[HSE06] AgCSO3F3 (space group R-3), (11-20) surface, ending in half a plane of Ag2C2S2 over F, from the bulk band edges: EA = 2.95 eV
[HSE06] Al2InAg3Se6 (110) surface (space group I-4), terminated by 3 Se over Ag3In2Al, from the bulk band edges: EA = 4.43 eV